First-principles data

A neutral germanium-site vacancy (site 2 of 4) in ordered Sn0.375Si0.125Ge0.5 [P3m1] (32-atom simulation cell, with respect to the elemental phases) was studied in r2SCAN+rVV10 (remark: doubtful: it includes the strain energy of another functional's geometry), where its formation energy equals 2.01 eV.
Within DFT-PBEsol, neutral tellurium on the sodium site in NaSbTe2 [R-3m] (28-atom simulation cell, with respect to the elemental phases) is found to have a formation energy of 1.87 eV.
A neutral ruthenium-site vacancy in RuIrCo [P3m1] (27-atom simulation cell, with respect to the elemental phases) was studied in DFT (r2SCAN) (remark: doubtful: it includes the strain energy of another functional's geometry), where its formation energy equals 1.48 eV.
Within DFT-PBEsol, the neutral lithium interstitial in WS3 [Imma] (32-atom cell, S-rich growth conditions) is found to have a formation energy of -1.84 eV.
Within DFT-PBE, neutral sulfur on the tellurium site in SrCaSTe [R3m] (28-atom simulation cell, with respect to the elemental phases) is found to have a formation energy of -0.81 eV.
Within MACE-MPA-0 (machine-learned potential), a neutral lanthanum-site vacancy in LaYAl2O6 [R32] (40-atom simulation cell, with respect to the elemental phases) is found to have a formation energy of 11.99 eV.
Within PBEsol+D3, neutral interstitial selenium in chalcopyrite CuGaSe2 [I-42d] (32-atom simulation cell, with respect to the elemental phases) (remark: doubtful: it includes the strain energy of another functional's geometry) is found to have a formation energy of 2.22 eV.
The neutral hydrogen interstitial in Y3Si2I [P-3m1] (24-atom simulation cell, with respect to the elemental phases) was studied in PET-OMat-S (machine-learned potential), where its formation energy equals -0.24 eV.
A neutral tantalum-site vacancy (site 1 of 3) in Ta3Al5 [P4/mmm] (32-atom cell, Al-rich growth conditions) was studied in DFT-PBE, where its formation energy equals 1.39 eV.
Within DFT-PBEsol, a neutral Al vacancy (site 2 of 6) in Ti2CoAl3 [Pmm2] (48-atom cell, from the pure elements) is found to have a formation energy of 2.19 eV.
A neutral P-on-As antisite (site 6 of 6) in GaAl6PAs6 [P1] (28-atom cell, from the pure elements) was studied in WC (remark: doubtful: it includes the strain energy of another functional's geometry), where its formation energy equals -0.20 eV.
Within PET-OMat-S (machine-learned potential), a neutral silicon-site vacancy (site 2 of 3) in GeSi5 [I-4m2] (30-atom cell, Ge-rich growth conditions) is found to have a formation energy of 3.65 eV.
Within LAK, a neutral oxygen-site vacancy (next to 3 Al) in sillimanite (Al2SiO5) [Pnma] (32-atom simulation cell, with respect to the elemental phases) (remark: doubtful: it includes the strain energy of another functional's geometry) is found to have a formation energy of 7.21 eV.
A neutral carbon-site vacancy in rhodochrosite (MnCO3) [R-3c] (40-atom simulation cell, with respect to the elemental phases) was studied in DFT (r2SCAN) (remark: doubtful), where its formation energy equals 5.22 eV.
A neutral hafnium-site vacancy in a sheet of Hf2SnS6 (27-atom simulation cell, with respect to the elemental phases) was studied in DFT-PBEsol, where its formation energy equals 6.97 eV.
A neutral arsenic-site vacancy (next to 3 Ga and 1 In) in ordered In0.6Ga0.4As [Cm] (30-atom simulation cell, with respect to the elemental phases) was studied in DFT-PBEsol, where its formation energy equals 2.73 eV.